Formula; System; Functional; on-site force constant along the stiffest axis (all other atoms fixed) [eV/Å²]; Self-force constant along the middle principal axis with the rest of the lattice frozen [eV/Å²]; Lowest eigenvalue of the single-atom Hessian (all other atoms frozen) [eV/Å²]
C-type Y2O3; vacancy on the O sublattice neighboring Si incorporated on the Y sublattice, charge -1, C1 symmetry, atom: the defect's Si, with 2 O and 2 Y as neighbours; r²SCAN; 23.5; 18.8; 9.06